Calculated properties

Crystal, Space group, System, Theory, Remark, Result
Mo-site vacancy on the Si-terminated (112) surface of C11b MoSi2, -, most stable rearrangement of the surface atoms found with 1×1 periodicity, r²SCAN, not checked against measurements; its lowest form is Si vacancy plus Mo vacancy plus Si adatom; a lower path may exist; a lower form of the defect may exist; may depend on the cell's size; may not be converged with the cell's size; uses lower magnetic states in which it wasn't relaxed; this form of the face wouldn't be stable in equilibrium, "magnitude of the imaginary phonon frequency at the diffusion saddle point, along [11-1] 3.0 THz"
adsorbate-free W(110), -, "band of the in-plane vibration of H bonded to three W (mixed with the up-and-down vibration of H bonded to three W; the higher in wavenumber of 2 such; one mode per cell) at the reacting site after the step EtSH → SEt* + H* (EtSH dissociates at a bond to H), cell area 1.1 nm²", GGA-PBEsol, such values missed their lab check in r2SCAN+rVV10; the product may have lower forms, ν̃_harm 919 cm⁻¹
ZrSi2, Cmcm, "Cl migration by the interstitial mechanism, at rest Cl takes a site of Si and pushes that atom out, at the highest saddle for diffusion in three dimensions, Cl next to 2 Si and 3 Zr, host Si displaced off the lattice sites", r²SCAN, -, ħω_min of the three Cl normal modes (frozen host) 35 meV; second-lowest of the three local vibrational mode energies of Cl (host atoms fixed) 45 meV; energy of the highest of the three local vibrational modes of Cl in a frozen host lattice 47 meV
α-cristobalite SiO2(101) at a single-silanol coverage of 4.9 groups/nm², -, "etch step (*O)2SnF2 + HF(g) + H2O(g) → (*O)SnF3···*OH + H2O(g) (HF adding across the Sn-O back bond, with H2O as the proton's relay; once the site has reacted with 1 HF; Sn in place of the reacting Si atom; the site also has a dative bond to *OH), 1.63 nm² surface cell", HSE06-D3(BJ)//r2SCAN+rVV10, not checked against measurements, simultaneous adsorption energy of both reactant molecules (below zero when bound) -1.63 eV